Computed values

## dipolar dissociation (DD) channel e⁻ + IrH(CO) → H⁻ + [Ir(CO)]⁺ + e⁻ (gas phase)
PBE0-D3(BJ)//ωB97X-D3(BJ) results
remark: not checked against measurements; includes a large, rough spin-orbit shift
thermochemical onset at 0 K: 10.67 eV